DFT results

crystal & system & functional & metastable ε(+3/+2) − E$_v$ [eV] & metastable ε(+2/+1) − E$_v$ [eV] & metastable ε(+1/0) − E$_v$ [eV] \\
\hline
monoclinic HfO$_2$ & nitrogen–niobium complex (N$_{\mathrm{O}}$–Nb$_{\mathrm{Hf}}$) & r2SCAN & 0.80 & 0.41 & 0.49 \\